Q: What does optB88-vdW give for rock-salt AgF (Fm-3m)?
A: The D(E) averaged from about 0.2 eV below to about 0.2 eV above EF is 0.614 states/eV per atom and the ⟨vF⟩ is 1.614 10⁵ m/s.

Task: estimate the WC result for VZrSi2 (Pmc21).
Answer: D(E) averaged from about 0.2 eV below to about 0.2 eV above EF 0.646 states/eV per atom

Task: estimate the PBE result for RuZrSr2O6 (Pmm2).
Answer: D(E) averaged from about 0.2 eV below to about 0.2 eV above EF 0.247 states/eV per atom, spin polarization P close to the Fermi level -62.07 % and maximum local spin moment 1.495 Bohr magnetons

Q: What does r2SCAN give for Co2LaB2 (I4/mmm) (biaxial ε∥ = +1.6%, (001) plane)?
A: The D(E) averaged from about 0.2 eV below to about 0.2 eV above EF is 0.407 states/eV per atom, the strain-induced change in total energy is 7.007 meV atom⁻¹ and the direction-averaged in-plane stress σip (positive for tension) is 5.257 GPa.

Q: What does LDA give for rock salt zirconium mononitride (Fm-3m) (biaxial ε∥ = -1%, (001) plane)?
A: The D(E) averaged from about 0.2 eV below to about 0.2 eV above EF is 0.314 states/eV per atom, the ⟨vF⟩ is 10.63 10⁵ m/s, the strain-induced change in total energy is 5.533 meV atom⁻¹ and the direction-averaged in-plane stress σip (positive for tension) is -7.872 GPa.

Q: What does r2SCAN give for NbSi2CGe2 (P3m1) (constrained to the ZrSi2CGe2 lattice)?
A: The D(E) averaged from about 0.2 eV below to about 0.2 eV above EF is 0.373 states/eV per atom.

Task: estimate the PBE+D3(BJ) result for ZnSiAsSb (R3m) (biaxial ε∥ = -0.5%, (0001) plane).
Answer: D(E) averaged from about 0.2 eV below to about 0.2 eV above EF 0.339 states/eV per atom and ⟨vF⟩ 4.404 10⁵ m/s

Q: What does TPSS give for Pd2SnGe (Pmn21) (-1% uniaxial strain along [100])?
A: The D(E) averaged from about 0.2 eV below to about 0.2 eV above EF is 0.249 states/eV per atom.

Task: estimate the r2SCAN result for Co2BeSi (Fm-3m).
Answer: D(E) averaged from about 0.2 eV below to about 0.2 eV above EF 0.346 states/eV per atom and ⟨vF⟩ 3.283 10⁵ m/s

Q: What does PBEsol give for FePt3 (Cmmm) (biaxial ε∥ = +3%, (001) plane)?
A: The D(E) averaged from about 0.2 eV below to about 0.2 eV above EF is 1.046 states/eV per atom, the spin polarization P close to the Fermi level is -35.08 %, the maximum local spin moment is 3.140 Bohr magnetons, the strain-induced change in total energy is 34.94 meV atom⁻¹ and the direction-averaged in-plane stress σip (positive for tension) is 12.60 GPa.
Experiment gives unstrained FePt3 (Pm-3m) an ordered moment of 3.3 μB (for Fe).

Task: estimate the r2SCAN result for Cr3VSi4 (R3) ((0001) plane strained biaxially by +2.4%, remaining dimensions unchanged).
Answer: D(E) averaged from about 0.2 eV below to about 0.2 eV above EF 0.868 states/eV per atom

Q: What does r2SCAN give for Ti4CN3 (Pm-3m) (pressurized to 7.5 GPa)?
A: The D(E) averaged from about 0.2 eV below to about 0.2 eV above EF is 0.355 states/eV per atom, the VRH shear modulus G is 228.7 GPa, the E_Hill is 554.2 GPa, the elastic stiffness c11 is 689.7 GPa, the elastic stiffness c12 is 135.7 GPa and the elastic stiffness c44 is 201.1 GPa.

Task: estimate the PBEsol result for NiFe4Mn3 (C2/m).
Answer: D(E) averaged from about 0.2 eV below to about 0.2 eV above EF 1.323 states/eV per atom, spin polarization P close to the Fermi level 13.48 % and maximum local spin moment 2.295 Bohr magnetons

Task: estimate the r2SCAN result for Pb2W (P6222).
Answer: D(E) averaged from about 0.2 eV below to about 0.2 eV above EF 0.521 states/eV per atom

Q: What does PBEsol give for ordered Zr0.4Ti0.6N (R-3m) ((0001) plane strained biaxially by +3%, remaining dimensions unchanged)?
A: The D(E) averaged from about 0.2 eV below to about 0.2 eV above EF is 0.411 states/eV per atom, the strain-induced change in total energy is 33.49 meV atom⁻¹ and the direction-averaged in-plane stress σip (positive for tension) is 16.57 GPa.

Q: What does PW91 give for Al5Rh4Co (P4/m) (pressurized to 20 GPa)?
A: The D(E) averaged from about 0.2 eV below to about 0.2 eV above EF is 0.257 states/eV per atom.

Task: estimate the BLYP result for AuPdCs2F6 (Fm-3m).
Answer: D(E) averaged from about 0.2 eV below to about 0.2 eV above EF 0.318 states/eV per atom

Task: estimate the PBE result for PbSiGe2 (P-4m2) (sheared by +1.5% between the [100] and [001] axes).
Answer: D(E) averaged from about 0.2 eV below to about 0.2 eV above EF 0.086 states/eV per atom

Q: What does PBEsol give for PdPt3GeSi3 (Pm) (uniaxial [010] strain of -3.6%)?
A: The D(E) averaged from about 0.2 eV below to about 0.2 eV above EF is 0.251 states/eV per atom, the strain-induced change in total energy is 8.223 meV atom⁻¹ and the uniaxial tensile stress (negative in compression) is -4.545 GPa.

Task: estimate the PW91 result for ordered Ta0.4Nb0.6N (P-6m2) ((0001) plane strained biaxially by -2.25%, remaining dimensions unchanged) (remark: doubtful).
Answer: D(E) averaged from about 0.2 eV below to about 0.2 eV above EF 0.073 states/eV per atom

Q: What does PBE give for HfMoN2 (P-6m2)?
A: The D(E) averaged from about 0.2 eV below to about 0.2 eV above EF is 0.433 states/eV per atom.

Q: What does PBEsol give for ordered PdGe0.5Si0.5 (Pmc21)?
A: The D(E) averaged from about 0.2 eV below to about 0.2 eV above EF is 0.282 states/eV per atom.

Task: estimate the PBEsol+U result for CoV2YH6 (Amm2) (constrained to the ScV2CoH6 lattice).
Answer: D(E) averaged from about 0.2 eV below to about 0.2 eV above EF 0.494 states/eV per atom

Task: estimate the PBEsol result for GaAlNBi (Pmm2).
Answer: D(E) averaged from about 0.2 eV below to about 0.2 eV above EF 0.399 states/eV per atom